Calculated properties

| formula | space group | theory | remark | result |
|---|---|---|---|---|
| Ir4Rh2Co3 | C2/m, no. 12 | DFT-r2SCAN | - | site moments (Rh) 0.20 μB |
| ordered LaMg0.5Zn1.5Ga2 | P-4m2, no. 115 | DFT-r2SCAN | metallic, and in good metals electrons carry most of the heat | bulk over shear modulus 1.65; longitudinal sound speed 4.53 km/s; transverse sound speed 2.62 km/s; mean sound speed 2.91 km/s; Debye temperature 318 K; minimum lattice thermal conductivity 0.73 W/(m K) |
| Sn3O2F2 | Pnma | r²SCAN+rVV10 | - | mean electron mass 1.10 electron masses |
| AgRh2Si | P4/mmm, no. 123 | DFT-r2SCAN | - | permittivity at 633 nm (ε1) -4.5; permittivity at 633 nm (ε2) 18 |